## bare zinc-blende ZnS(110), surface Zn atom (bonded to 3 S, and to Cl of the adsorbate; 0.3 Å below the adsorbate-free surface's top heavy atom) beside intact adsorbed HfCl4, surface concentration Γ = 0.82 nm⁻²
PBEsol ΔSCF on r2SCAN+rVV10 geometries results
remark: its lab check passed, but had no case like this; its calibration, in a metal, may not carry over
core-level Zn 2p3/2 binding energy (from the vacuum level of the adsorbate-free surface, calibrated to one measured line): 1027.11 eV

## ZrSiO4 in I41/amd, interstitial Zn
DD-RSH-CAM results
remark: a lower state may be missing; this method missed its lab check
transition level above valence band (+2/+1): 6.03 eV
transition level below conduction band (+2/+1): 1.97 eV
transition level above valence band (+1/0): 6.83 eV
transition level below conduction band (+1/0): 1.17 eV

## planar-constrained hexagonal h-AlN with 16.7% of the cations replaced by Mg and 16.7% by Zr, ε_xx = ε_yy = +2% referred to the wurtzite phase's (0001) plane, one SQS realization, Al32Mg8Zr8N48
LDA results
remark: not checked against measurements
energy relative to the wurtzite film: 103.4 meV per formula unit

## amorphous Ga-Zn-O with Ga:Zn = 1:1, Zn atom (neighbours O at 1.90, 1.90, 2.10 and 2.19 Å; nearest metal Zn at 3.05 Å; 4.84 Å from the defect) at an O vacancy holding one H (charge 0; as H on metal; the missing O was bonded to 1 Ga and 3 Zn; nearest metals Zn at 1.8 Å, Zn at 1.9 Å, Ga at 1.9 Å, Ga at 2.9 Å and Zn at 3.0 Å)
LAK on r2SCAN geometries results
remark: not checked against measurements; a learned potential made the glass; it may ionize in a larger cell; the isotropic part lacks core polarization; this form is never the stable one in HSE06
isotropic ⁶⁷Zn hyperfine coupling: 31.3 MHz
principal ⁶⁷Zn hyperfine value (smallest in size): 30.5 MHz
principal ⁶⁷Zn hyperfine value (middle in size): 30.9 MHz
principal ⁶⁷Zn hyperfine value (largest in size): 32.6 MHz